{"compound": "cubic Y2O3", "system": "defect pair of an interstitial hydrogen atom and a nitrogen dopant on an oxygen site, charge -1, spin 1/2, about C1 symmetry, nucleus: Y with 6 O at 2.27 to 2.35 Å, 3.76 Å from the atom with the most spin", "method": "r2SCAN on HSE06 geometries", "remark": "hardly checked against measurements for such a metal; this charge is never the stable one; the orbital term is left out, and may be large; the isotropic part lacks core polarization", "isotropic HFCC of ⁸⁹Y [MHz]": -29.6, "A_dip(⁸⁹Y) (A∥ = A_iso + 2A_dip) [MHz]": -1.48}